When MoTiW2S8 [#156] is calculated with HSE12s, the density of states N(E) averaged over approximately E_F ± 0.4 eV is 0.089 states/eV per atom.
When CrMo2Nb3C6 [#12] is calculated with PBEsol, the net magnetization is 0.07 μ_B/atom.
We ran r2SCAN on ordered Ga0.5Al0.5As0.75Sb0.25 [#35] and found that its lattice constant a is 8.197 angstrom, its b-axis lattice constant is 8.204 angstrom and its unit cell dimension c is 5.792 angstrom.
We ran BLYP on Hf incorporated on the Nb sublattice in AlCu3Nb2 [#194] (1 in 12) and found that its density of states N(E) averaged over approximately E_F ± 0.4 eV is 1.121 states/eV per atom, its electron spin polarization in an energy window around E_F is -5.04 %, its total spin moment per cell is 3.028 μB and its largest atomic spin magnetic moment is 0.376 μB.